Calculated properties

compound & symmetry & system & functional & remark & result \\
\hline
Si (silicon) & - & B_{Si}–Fe_{i} complex, lowest-energy configuration for each charge state & DD-r2SCAN & - & relaxation volume for q = +1, E_F at the VBM -10.5 Å^3; relaxation volume ΔV_rel of the +1 charge state, Fermi energy at the conduction band edge -13.2 Å^3; minimum dE_f/dε over defect orientations for biaxial tensile strain in the (001) plane, q = +1, E_F at the VBM 78 meV/%; maximum dE_f/dε over defect orientations for biaxial tensile strain in the (001) plane, q = +1, E_F at the VBM 84 meV/%; strain derivative of the defect formation energy for uniaxial stress along [110] (tensile strain positive), charge state +1, E_F at the VBM, minimum over defect orientations 25 meV/%; max. dE_f/dε over orientations (uniaxial stress ∥ [110], tensile ε > 0, q = +1, E_F = E_VBM) 55 meV/% \\
solid Mo(C5H4tBu)2(S2) & - & molecular crystal, space group P21/c, 4 formula units per primitive cell & rev-vdW-DF2 & - & mean Mo-S bond length 2.463 angstrom; mean Mo-C bond length 2.328 angstrom; shortest non-bonded S...H distance between molecules 2.60 angstrom; shortest non-bonded C...H distance between molecules 2.69 angstrom; smallest intermolecular H–H separation 2.17 angstrom \\
hydroxylated wz-ZnO(0001) with a bridging OH density of 5.6 nm⁻², after 0.9 nm⁻² of the OH were replaced by Cl & - & 1.08 nm² surface cell & HSE06//r2SCAN+rVV10 & a rebuilt layer, which a real surface needn't reach; the polar slab has an unscreened field & E_v of the slab's upper half relative to E_vac -5.77 eV; lowest empty level of the top half of the slab, measured from vacuum -2.88 eV \\
random zinc-blende GaAs0.5Sb0.5 alloy & - & - & DFT (r2SCAN) & - & a-axis length 5.900 angstrom; mean As-Ga bond length 2.486 angstrom; mean Ga-Sb bond length 2.629 angstrom \\
the reaction CH3CH2CH2CH* → CH3CH2CH2C* + H* on Al/Rh-terminated RhAl(110) & - & - & harmonic transition-state theory on optB88-vdW//rev-vdW-DF2 & the same calculation in rev-vdW-DF2 missed its lab check on barriers & log₁₀ of the forward rate constant k_f (s⁻¹) at 200 °C 8.1; log₁₀ of the forward rate constant k_f (s⁻¹) at 300 °C 9.0; log₁₀ of the forward rate constant k_f (s⁻¹) at 400 °C 9.7; 300 °C reverse rate constant per site at unit coverages, log10(k/s⁻¹) 6.7 \\
solid Ti(C14H18Si2)(NEt2)2 (C14H18Si2 has SMILES C[Si]1(C)c2ccc[c-]2[Si](C)(C)c2ccc[c-]21) & - & molecular crystal, space group P21/c, 4 formula units per primitive cell, hypothetical packing copied from the Zr analogue & PBE0-D4//rev-vdW-DF2 & the same calculation in rev-vdW-DF2 missed its lab check on differences between like compounds; the molecule's bonding changes as it leaves the crystal & ΔE_sub (static, no vibrations) 89.3 kJ mol⁻¹; ΔH_subl at 298 K (est., static energy less 2RT) 84.4 kJ mol⁻¹; ΔE_disp (D4 part of the static sublimation energy) 147.6 kJ mol⁻¹ \\
CH3NH* → CH3* + NH* on Al-terminated Al3Ta(110) & - & - & harmonic transition-state theory on r2SCAN+rVV10//rev-vdW-DF2 & the same calculation in rev-vdW-DF2 missed its lab check on barriers; the program warned about an electronic state & log₁₀ of the forward rate constant k_f (s⁻¹) at 200 °C -6.3; log₁₀ of the forward rate constant k_f (s⁻¹) at 300 °C -2.7; log₁₀ of the forward rate constant k_f (s⁻¹) at 400 °C -0.1; 300 °C reverse rate constant per site at unit coverages, log10(k/s⁻¹) -6.9 \\
bare Ru(0001) & - & bis(ethylcyclopentadienyl)ruthenium adsorbed on a full inhibitor layer of 1-hexyne (bound by BuCCH → C6H9* + ½ H2; 6.3 per nm²), 1.57 nm² cell & optB88-vdW//r2SCAN+rVV10 & not checked against measurements & E_ads of the molecule (negative = bound) -0.79 eV \\
a-In–Ga–Zn–O with cation ratio In:Ga:Zn = 3:1:1 & - & In atom (bonded to 6 O at 2.06 to 2.28 Å), quenched structure 4, no defects & LAK on r2SCAN geometries & such values missed their lab check, which had only other elements; a learned potential made the glass & ¹¹⁵In nuclear quadrupole coupling constant (C_Q) 218 MHz \\
the gas-phase ligand exchange TiF4 + AlH(CH3)2 → TiHF3 + Al(CH3)2F & - & - & collision-limit rate theory on PBE0-D3(BJ)//ωB97X-D3(BJ) & not checked against measurements; no saddle was found, and the real rate may be far lower & log10 of an upper bound on the high-pressure-limit rate coefficient in cm³ molecule⁻¹ s⁻¹ at 100 °C -9.7; log10 of an upper bound on the high-pressure-limit rate coefficient in cm³ molecule⁻¹ s⁻¹ at 200 °C -9.6; log10 of an upper bound on the high-pressure-limit rate coefficient in cm³ molecule⁻¹ s⁻¹ at 300 °C -9.5; log10 of an upper bound on the high-pressure-limit rate coefficient in cm³ molecule⁻¹ s⁻¹ at 400 °C -9.5 \\
a-InGaZnO4 (cooling rate 270 K/ps) & - & O atom (bonded to 3 In and 1 Zn; 2.88 Å from the defect) at an O vacancy (charge +2; the missing O was bonded to 1 In, 1 Ga and 1 Zn; nearest metals In at 2.6 Å, Zn at 2.7 Å, Zn at 2.8 Å, Ga at 2.9 Å and In at 3.1 Å) & DFT (r2SCAN) & such values missed their lab check; a learned potential made the glass; includes a lasting rearrangement of the glass & nuclear quadrupole coupling constant C_Q of ¹⁷O 1.98 MHz; asymmetry parameter of the nuclear quadrupole interaction 0.25 \\
free-standing ZrO2 slab (parent phase: polar orthorhombic Pca21, orientation: (010), cation layers: 6) & - & polar c axis, coverage of 1 NH3 per 27 Å² on each face & one-shot HSE06 on r2SCAN+rVV10 orbitals and geometries & this method missed its lab check; sensitive to the arrangement of H; the k-mesh can miss a band edge & ionisation potential from the bulk valence band maximum averaged over the two faces 6.42 eV \\
amorphous ternary oxide containing indium and zinc in a mole ratio of 5 to 1 & - & O atom (bonded to 4 In at 2.12 to 2.22 Å), quenched structure 1, no defects & LAK on r2SCAN geometries & such values missed their lab check; a learned potential made the glass & nuclear quadrupole coupling constant C_Q of ¹⁷O 0.73 MHz \\
gaseous AlClBr & - & name: bromochloroaluminium & ωB97X-D3(BJ) & - & net atomic charge of aluminum in the Hirshfeld scheme 0.39 e; net atomic charge of chlorine in the Hirshfeld scheme -0.21 e; net atomic charge of bromine in the Hirshfeld scheme -0.18 e; Hirshfeld ρ_s(Al) 0.77; Hirshfeld ρ_s(Cl) 0.10; Hirshfeld ρ_s(Br) 0.13 \\
isolated neutral Xe–Pb diatomic system & - & lowest state identified, negative values mean the lead end is negative & scalar-relativistic r2SCAN & - & permanent dipole moment (PDM) at R = 1.5 Å -3.77 D; permanent dipole moment (PDM) at R = 1.6 Å -3.93 D; permanent dipole moment (PDM) at R = 1.8 Å -4.04 D; permanent dipole moment (PDM) at R = 2 Å -3.86 D; permanent dipole moment (PDM) at R = 2.2 Å -3.51 D; permanent dipole moment (PDM) at R = 2.4 Å -3.08 D \\
the reaction CH2C(O)CH2O* → CH2C(CH2)O* + O* on Cu(111) & - & - & RPBE//rev-vdW-DF2 & not checked against measurements & reaction energy for separately adsorbed reactants and products 0.32 eV \\
a-In–Ga–Zn–O with cation ratio In:Ga:Zn = 1:2:1 & - & O atom (bonded to 1 In, 1 Ga and 2 Zn; 2.78 Å from the defect) at an O vacancy holding one H (charge -1; as H on metal; the missing O was bonded to 3 Ga; nearest metals Ga at 1.4 Å, Zn at 2.0 Å, Ga at 2.3 Å, Zn at 3.0 Å and Ga at 3.2 Å) & DFT (r2SCAN) & such values missed their lab check; a learned potential made the glass; metals trap two of the electrons, and in HSE06 such forms are almost never as stable as charge +1 & nuclear quadrupole coupling constant C_Q of ¹⁷O -3.19 MHz; asymmetry parameter of the nuclear quadrupole interaction 0.26 \\
Ni3Al & Pm-3m & F trapped at a vacancy of Ni, F next to 1 Al and 2 Ni, including the vacancy's formation, F taken from HF with release of H2, removed Ni referred to the pure element & DFT (r2SCAN) & not checked against measurements; run without spin, though r2SCAN would give the crystal moments & solution energy without ZPE correction 2.84 eV; E_sol (with ZPE) 2.77 eV \\
gas-phase reaction Sn(NEtMe)4 + H2S → Sn(NEtMe)3(SH) + HNEtMe & - & - & ωB97M(2)//PBE0-D3(BJ) & not checked against measurements & reaction enthalpy ΔH_r at T = 298 K -64.8 kJ mol⁻¹ \\
cubic Ag (silver) & Fm-3m, no. 225 & isolated 1.85 nm thick (100) slab, 9 atomic layers thick, [001] transport direction, T = 300 K & DFT (r2SCAN) & not checked against measurements & ballistic conductance per unit width G/W 19.1 G₀/nm; area-normalized ballistic conductance 0.800 ×10¹⁵ S/m²; ballistic conductance per unit area normalised by its bulk value 0.934; (σ/τ)/(σ/τ)_bulk at equal constant τ 0.890 \\
gas-phase EI fragmentation CF2=CH + e⁻ → [F]⁺ + C2HF + 2e⁻ & - & parent molecule: 2,2-difluorovinyl radical & CCSD(T)//ωB97X-D3(BJ) & not checked against measurements & thermochemical threshold at 0 K 19.96 eV \\
hydrogenated amorphous silicon, with 10% H (modelled as H12Si108) & - & one H2O molecule, at one cell's lowest site, centred 2.31 Å from the nearest atom of the undisturbed glass, closest contact H to H 1.94 Å & r2SCAN+rVV10 & not checked against measurements; a learned potential made the glass; for the intact gas, which may also react with the glass & energy of solution from the gas phase (negative if energetically favourable) -0.32 eV; change in zero-point energy on dissolution 0.05 eV \\
rutile TiO2 with 5 Zr for Ti in 8 formula units & - & one quasi-random cell, stress-free, space group Imm2, the ideal rutile cell's axes a ≤ b & DFT (LDA) & the same calculation in PBEsol on the r2SCAN+rVV10 structure missed its lab check & electronic contribution to the permittivity along a 5.59; high-frequency dielectric constant along b 5.59; ε_∞ (E ∥ c) 6.47 \\
conversion of adsorbed Ir(CH2CHCH2)(CO)3 and adsorbed oxygen into adsorbed Ir(CH2CHCH)(CO)3 and adsorbed OH on Ir(211) & - & - & RPBE//rev-vdW-DF2 & the barrier may be far too high, as the path may not begin at the reactant's lowest pose; further bonds break past the saddle & ΔE‡ from the separately adsorbed reactants 2.20 eV \\
gas-phase dissociation InMe(OH2) → In(OH2) + CH3 & - & - & CCSD(T)//ωB97X-D3(BJ) & not checked against measurements & BDE at 0 K 2.31 eV \\
low quartz (silica) & - & Ag_{i}, N↑ − N↓ equivalent to 0 μB at q = +1 and 1 μB at q = 0 & DFT (r2SCAN) & one charge is never the lowest (negative U); such values missed their lab check & reorganisation energy λ for q = +1, starting at the q = 0 equilibrium geometry 2.27 eV \\
isolated neutral H–Ni diatomic system & - & for the lowest-energy unrestricted determinant found & scalar-relativistic r2SCAN & - & net number of unpaired spins at a separation of 0.25 Å 1; net number of unpaired spins at a separation of 0.3 Å 1; net number of unpaired spins at a separation of 0.35 Å 1; net number of unpaired spins at a separation of 0.4 Å 1; net number of unpaired spins at a separation of 0.45 Å 1; net number of unpaired spins at a separation of 0.5 Å 1 \\
atomic C adsorbed on Rh(111) precovered with 6.0 O per nm² & - & 1.01 nm² cell & rev-vdW-DF2 & - & q_Bader(ads) -0.37 e; ΔΦ_ads 0.09 eV; maximum harmonic vibrational wavenumber of the adsorbate 577 cm⁻¹ \\
gaseous C3F6 & - & name: hexafluoropropene & B2GP-PLYP-D3(BJ)//ωB97X-D3(BJ) & - & vertical ionisation energy (VIE) 11.03 eV; AIE 10.41 eV; adiabatic electron affinity EA_ad 0.28 eV \\
a parallel bilayer of WS2 midway between AbA BcB and AbA CaC stacking & - & under a vertical pressure of 1 GPa, sites lettered from the bottom, anions in capitals & optB86b-vdW & not checked against measurements; sensitive to the choice of valence shells & GSFE (enthalpy) w.r.t. AbA BcB stacking 20.45 meV per unit cell; interlayer gap Δz between the interfacial atomic planes 3.060 angstrom \\
SiHF2(ads) → SiF2(ads) + H(ads) on Si-terminated PtSi(011) (axes b < a < c) & - & - & harmonic transition-state theory on optB88-vdW//rev-vdW-DF2 & the same calculation in rev-vdW-DF2 missed its lab check on barriers & log₁₀ of the forward rate constant k_f (s⁻¹) at 200 °C 7.2; log₁₀ of the forward rate constant k_f (s⁻¹) at 300 °C 8.1; log₁₀ of the forward rate constant k_f (s⁻¹) at 400 °C 8.7; 300 °C reverse rate constant per site at unit coverages, log10(k/s⁻¹) 5.9 \\
tetragonal Mo3B2 (molybdenum boride) & P4/mbm, no. 127 & single-crystalline, (101) top surface, I ∥ [010], specularity parameter p = 0 at all surfaces & r2SCAN + a Boltzmann size-effect model & not checked against measurements; its bulk resistivity comes from a calculation that missed its lab check & resistivity at 295 K for a film thickness of 5 nm 26.8 μΩ·cm; resistivity at 295 K for a film thickness of 10 nm 22.7 μΩ·cm; resistivity at 295 K for a film thickness of 20 nm 20.7 μΩ·cm \\